Calculated properties

Compound & Space group & System & Method & Remark & Result \\
\hline
DySBr & Pmmn & sheet, 1 layer & rVV10 & - & cleavage energy Ecl 0.28 J m-2 \\
BaSn2Te3 & P-1 & (010) surface, 14.0 Å film & SG4 & doubtful: it includes the strain energy of another functional's geometry & surface formation energy 0.27 J m-2 \\
MnSnS4 & - & neutral missing Mn atom in a sheet, 36-atom cell & PBEsol+DMFT & - & maximum PM-phase persistent d-shell moment 3.301 μB; largest unscreened (instantaneous) d-shell local moment 3.518 μB \\
(100)-oriented Ni3Sn2Sb surface & No. 63 & 5.9 Å film & HISS & - & calculated Eg 0.00 eV \\
InGa4PAs4 & No. 160 & - & HSE06 & - & volume 23.5 A^3/atom \\
Li2HCl & No. 166 & - & GGA-PBEsol & - & volume 12.8 A^3/atom \\
KTlS & P21/m & (100) surface, 22.2 Å film & GGA-PBEsol & - & IP 3.33 eV \\
ilmenite-type LiNbO3 & No. 148 & Zn at the Nb position, 25% Zn & TASK & - & total spin magnetic moment of the cell 3 μB; maximum atom-resolved spin moment 0.822 μB \\
In3Al5N8 & No. 8 & neutral missing In atom (site 3 of 3), 48-atom cell & DD-r²SCANH & - & calculated energy gap between occupied and unoccupied states 1.623 eV; total spin magnetic moment of the cell 3 μB; maximum atom-resolved spin moment 0.554 μB \\
TaSe4 & No. 124 & - & GGA-PBEsol & - & E_form -0.55 eV/atom \\
(100)-oriented Pb5SSe3Te surface & No. 107 & 6.5 Å film & PET-OMat-S (machine-learned potential) & - & surface formation energy 0.37 J m-2 \\
(110)-oriented NbPdSi surface & No. 62 & 8.1 Å film & HSE06 & doubtful: it includes the strain energy of another functional's geometry & surface formation energy 2.41 J m-2 \\